Simulation summary

At the r2SCAN+rVV10 level, the reaction [C6H6N]* + Ru(acac)2(CO)2 → acac* + [C6H6N]Ru(acac)(CO)2 (Ru(acac)2(CO)2 = bis(acetylacetonato)dicarbonylruthenium) at a full inhibitor layer of aniline (bound by aniline → C6H6N* + ½ H2; 5.4 per nm²), less one molecule per cell, on clean (111) surface of copper (surface cell area 1.48 nm²) (remark: not checked against measurements; a surface atom is drawn up, over an unknown barrier; an inhibitor lifts off the surface, over an unknown barrier; from a constrained structure, not a true saddle) shows an E$_{TS}$ − E(separated reactants) of 2.65 eV and an E$_{TS}$ − E$_{IS}$, with the adsorbed state as initial state (IS) of 3.22 eV.
At the r2SCAN+rVV10 level, tris(methylcyclopentadienyl)yttrium adsorbed on a full inhibitor layer of aniline (bound by aniline + OH* → C6H6N* + H2O; 4.2 per nm²), less one molecule per cell, on non-crystalline HfO$_2$ with 6.7 surface OH groups per square nanometer (surface cell area 1.19 nm²) (remark: not checked against measurements; one patch of a glass that a learned potential made) shows an adsorption energy for molecular (undissociated) adsorption, negative if favourable of -0.99 eV.
At the r2SCAN+rVV10 level, (cyclopentadienyl)tris(dimethylamido)hafnium adsorbed on TiN(111), with a full layer of F in the places of the next N (0.93 nm² cell) shows a nearest-neighbour distance from the molecule's H to surface F of 2.42 Å and a q$_{Bader}$ of the adsorbed molecule of 0.05 e.
According to rev-vdW-DF2//r2SCAN+rVV10, the reaction MoOCl4 → MoOCl3* + Cl* at a full inhibitor layer of aniline (bound by aniline → C6H6N* + ½ H2; 2.7 per nm²), less one molecule per cell, on bare W(110) (1.48 nm² cell) (remark: not checked against measurements; from a constrained structure, not a true saddle; its electronic state is in doubt) has an E$_{TS}$ − E$_{IS}$, with the adsorbed state as initial state (IS) of 0.49 eV.
At the HSE06-D3(BJ)//r2SCAN+rVV10 level, the reaction O-H* + AlHMe2 → O-AlHMe* + CH4 (AlHMe2 = hydridodimethylaluminium) on amorphous SiO2 with 4.1 OH per nm² (1.45 nm² cell) (remark: not checked against measurements; one patch of a glass that a learned potential made; the slab has a lower form) shows a net reaction energy with reactants and products at infinite separation of -2.78 eV.
At the rev-vdW-DF2//r2SCAN+rVV10 level, MoOCl4 adsorbed on Si(100)(2×1) saturated with one OH/H pair per dimer (all OH on one side of the row) (surface cell area 1.18 nm²) (remark: not checked against measurements; an electron probably moves on adsorption) shows an adsorption energy for molecular (undissociated) adsorption, negative if favourable of -1.13 eV.
According to r2SCAN+rVV10, the reaction Si-H* + Hf(NEtMe)4 → Si-NEtMe* + HfH(NEtMe)3 (Hf(NEtMe)4 = tetrakis(ethylmethylamido)hafnium) on fully H-covered 4H-SiC(0001) with one adatom on each top Si site (surface cell area 1.56 nm²) (remark: this method missed its lab check on barriers; a lower path may exist; on the hexagonally stacked one of this polytype's two terraces) has an E$_{TS}$ − E$_{IS}$, with the adsorbed state as initial state (IS) of 2.57 eV and an E$_{TS}$ − E(separated reactants) of 1.92 eV.
According to r2SCAN+rVV10, the reaction HfCl4 → HfCl3* + Cl* at a full inhibitor layer of 1-hexene (bound by BuCHCH2 → C6H11* + ½ H2; 4.4 per nm²) on clean (0001) surface of ruthenium (surface cell area 1.57 nm²) (remark: the inhibitors move aside, over an unknown barrier) has a reacting Hf···Cl separation at the transition state of 3.55 Å, a reacting Hf···Ru separation at the transition state of 2.88 Å and a reacting Cl···Ru separation at the transition state of 2.32 Å.
At the transition-state theory on optB88-vdW//r2SCAN+rVV10 level, MoO2Cl2 adsorbed on a full inhibitor layer of butylphosphonic acid (bound by BuPO3H2 + OH* → PC4H10O3* + H2O; 1.4 per nm²), less one molecule per cell, on amorphous WO$_3$ with 4.1 OH/nm² (model of the native oxide on W) (at a gas pressure of 10 Pa, in a 1.46 nm² simulation cell) (remark: not checked against measurements; one patch of a glass that a learned potential made; with estimated vibrations) shows a log10 of the equilibrium fractional coverage by the intact molecule at 400 °C, ignoring reactions of -7.5.
At the r2SCAN+rVV10 level, the reaction Ru(EtCp)* + H2 → RuH* + EtCpH on amorphous MoO3 with 4.1 OH per nm² (a model of molybdenum's native oxide), carrying the product of O-H* + Ru(EtCp)(NC4H4) → O-Ru(EtCp)* + pyrrole (surface cell area 1.46 nm²) (remark: not checked against measurements; its electronic state is in doubt; one patch of a glass that a learned potential made; the precursor's own reaction is doubtful) shows a net reaction energy with reactants and products at infinite separation of 2.62 eV.
According to r2SCAN+rVV10, tetrakis(dimethylamido)hafnium adsorbed on a full inhibitor layer of butylphosphonic acid (bound by BuPO3H2 → PC4H10O3* + H*; 2.8 per nm²) on wurtzite CoO(0001) with 5.7 bridging OH per nm² (a model of cobalt's native oxide) (1.40 nm² cell) has a smallest adsorbate–inhibitor H–H separation of 2.09 Å, a z-position of the precursor Hf relative to the top heavy atom of the undisturbed layer of 0.0 Å and a q$_{Bader}$ of the adsorbed molecule of 0.03 e.
At the transition-state theory on rev-vdW-DF2//r2SCAN+rVV10 level, the reaction O-H* + Ru(EtCp)2 → O-Ru(EtCp)* + EtCpH (Ru(EtCp)2 = bis(ethylcyclopentadienyl)ruthenium) at a full inhibitor layer of aniline (bound by aniline + OH* → C6H6N* + H2O; 4.3 per nm²), less one molecule per cell, on non-crystalline InGaZnO$_4$ with 6.9 surface OH groups per square nanometer (at a gas pressure of 10 Pa, in a 1.16 nm² simulation cell) (remark: not checked against measurements; a spectator ligand has slipped on or left its metal; an upper limit; crowded by its periodic images; from a constrained structure, not a true saddle; one patch of a glass that a learned potential made; the slab has a lower form; with estimated vibrations) shows an E$_a$(from adsorbed state, 250 °C) in the Arrhenius rate law of 3.46 eV and a log10 of the rate constant from the adsorbed state in s⁻¹ at 250 °C of -20.7.
At the transition-state theory on rev-vdW-DF2//r2SCAN+rVV10 level, the reaction N-H* + MoO2Cl2 → N-MoOCl2(OH)* on θ-TaN(0001), with a full layer of NH in the places of the next N (0.89 nm² cell, gas at 10 Pa) (remark: this method missed its lab check on sticking probabilities; crowded by its periodic images; its electronic state is in doubt; the adsorbed molecule is an ion) shows an E$_a$(from adsorbed state, 250 °C) in the Arrhenius rate law of 1.00 eV, a log10 of the rate constant from the adsorbed state in s⁻¹ at 250 °C of 2.3 and a log10 of the site-normalized forward reaction rate in s⁻¹ at 250 °C, treating the reaction as irreversible of -4.0.
According to r2SCAN+rVV10, the reaction Mo(CO)2(NO)* + H2 → Mo(CO)(NO)(H2)* + CO on β-Si3N4(0001) with 6.0 OH and 6.0 NH per nm², carrying the product of O-H* + Mo(MeCp)(CO)2(NO) → O-Mo(CO)2(NO)* + MeCpH (surface cell area 1.50 nm²) (remark: not checked against measurements; a higher saddle may lie on the way; the precursor's own reaction is doubtful; the saddle may be that of another motion; the slab has a lower form) has an E$_{TS}$ − E$_{IS}$, with the adsorbed state as initial state (IS) of 1.36 eV and an E$_{TS}$ − E(separated reactants) of 1.10 eV.
According to transition-state theory on r2SCAN+rVV10, the reaction O-H* + MoCl5 → O-MoCl4* + HCl at a full inhibitor layer of butanethiol (bound by BuSH + OH* → C4H9S* + H2O; 3.1 per nm²), less one molecule per cell, on non-crystalline Ta$_2$O$_5$ with 4.7 surface OH groups per square nanometer (at a gas pressure of 10 Pa, in a 1.27 nm² simulation cell) (remark: not checked against measurements; from a constrained structure, not a true saddle; one patch of a glass that a learned potential made; the products lie above the transition state; the slab has a lower form; with estimated vibrations) has a log10 of the prefactor of the reaction from the adsorbed state in s⁻¹ at 400 °C of 13.5 and a log10 of the rate constant from the adsorbed state in s⁻¹ at 400 °C of 9.7.
At the transition-state theory on r2SCAN+rVV10 level, tetrakis(dimethylamido)hafnium adsorbed on a full inhibitor layer of butanethiol (bound by BuSH → C4H9S* + ½ H2; 7.0 per nm²), less one molecule per cell, on clean (111) surface of rhodium (at a gas pressure of 10 Pa, in a 0.99 nm² simulation cell) (remark: not checked against measurements; r2SCAN+rVV10's magnetism here may be an artefact; the reference layer relaxed to a lower form; with estimated vibrations) shows a log10 of the equilibrium fractional coverage by the intact molecule at 250 °C, ignoring reactions of -10.0.